Computed values

When the conversion of adsorbed H₂O and adsorbed fluorine into adsorbed HF and adsorbed OH on Mo(321) is calculated with optB88-vdW//rev-vdW-DF2 (remark: the same calculation in rev-vdW-DF2 missed its lab check), the activation barrier from the separately adsorbed reactants is 0.63 eV.